Computed values

According to TM, CaCo2SiGe (space group I4mm) has a density of states within about 0.4 eV of the Fermi level of 0.490 states/eV per atom.

According to HSE06 hybrid DFT, the Zr-In-Al-Ga compound Zr4In2AlGa (space group Cmmm) (2 + 2 superlattice) (remark: doubtful: the k-mesh, or the interpolation on it, may be too coarse) has a density of states within about 0.4 eV of the Fermi level of 0.508 states/eV per atom.

According to r2SCAN meta-GGA, GaCdNiCo2CuFe2 (space group P-4m2) (2 + 2 superlattice) has a density of states within about 0.4 eV of the Fermi level of 0.512 states/eV per atom, a spin polarisation near the Fermi level of -37.10 % and a largest spin moment on one atom of 3.044 μB.

According to DFT (PBEsol), the Sr-Co-Pd-Ga compound SrCoPdGa (space group P2_1/m) (2 + 2 superlattice) has a density of states within about 0.4 eV of the Fermi level of 0.705 states/eV per atom, a spin polarisation near the Fermi level of -41.76 % and a largest spin moment on one atom of 1.100 μB.